DFT results

Within PBEsol, t-phase Hf0.5Zr0.5O2 (P42/nmc) with 6.25% Er (cation-site basis) and 1.56% compensating O vacancies (O-site basis) (Hf15Zr15Er2O63 SQS supercell, one configuration, matched to the polar phase's (111) plane at -2% biaxial strain, own lowest-energy orientation) (remark: not checked against measurements; the tetragonal cell is distorted, and is tetragonal only on average) is found to have a direction-averaged optical permittivity of 5.26. tetragonal (P42/nmc) HfO2 with Sc on 12.5% of the cation sites and compensating vacancies on 3.12% of the O sites (stress-free, one quasi-random Hf28Sc4O62 cell) was studied in PBEsol (remark: not checked against measurements; the tetragonal cell is distorted, and is tetragonal only on average), where its direction-averaged optical permittivity equals 5.09. Within HSE06, tetragonal Hf0.5Zr0.5O2 in P42/nmc with Al at 3.12% and Ga at 3.12% of the cation sites and O vacancies at 1.56% of the O sites for charge neutrality (unstressed, disorder represented by a single Hf15Zr15AlGaO63 quasirandom cell) (remark: not checked against measurements; the tetragonal cell is distorted, and is tetragonal only on average; the cell is held, and may deform if free) is found to have a direction-averaged optical permittivity of 4.50. Within r²SCAN+rVV10, undoped tetragonal Hf0.5Zr0.5O2 (P42/nmc) with charge-uncompensated vacancies on 3.12% of O sites (unstressed, disorder represented by a single Hf16Zr16O62 quasirandom cell) (remark: not checked against measurements) is found to have a direction-averaged optical permittivity of 5.36. P42/nmc tetragonal Hf0.5Zr0.5O2 containing 6.25% aluminum and 6.25% tantalum on the metal sites (Hf14Zr14Al2Ta2O64 SQS supercell, one configuration, matched to the polar phase's (001) plane at -2% biaxial strain, own lowest-energy orientation) was studied in LDA (remark: not checked against measurements; the tetragonal cell is distorted, and is tetragonal only on average), where its direction-averaged optical permittivity equals 5.25. Within HSE06, P42/nmc tetragonal ZrO2 containing 6.25% scandium and 6.25% niobium on the metal sites (unstressed, disorder represented by a single Zr28Sc2Nb2O64 quasirandom cell) (remark: not checked against measurements) is found to have a direction-averaged optical permittivity of 4.76. ZrO2:(In,Nb) in the polar Pca2₁ phase, on 3.12% and 3.12% of cation sites respectively (unstressed, disorder represented by a single Zr30InNbO64 quasirandom cell) was studied in HSE06 (remark: not checked against measurements), where its direction-averaged optical permittivity equals 4.71. Within r2SCAN, monoclinic (P21/c) Hf0.5Zr0.5O2 with Al on 12.5% of the cation sites and W on 6.25% of the cation sites (stress-free, one quasi-random Hf13Zr13Al4W2O64 cell) (remark: not checked against measurements) is found to have a direction-averaged optical permittivity of 4.65.